Task: estimate the LDA on r²SCAN+rVV10 geometries result for a free-standing (001) film of 6 cation layers cut from monoclinic (P21/c) ZrO2 (2×1 cell, bare, doped with 2 Al for Zr and 1 O vacancy per 54 Å² cell, dopants in the middle layers) (remark: not checked against measurements; the doped film is only metastable).
Answer: solution energy (taking up corundum and giving off monoclinic ZrO2) 1.294 eV per Al and magnitude of the change on doping in the vacuum-level step 0.00 eV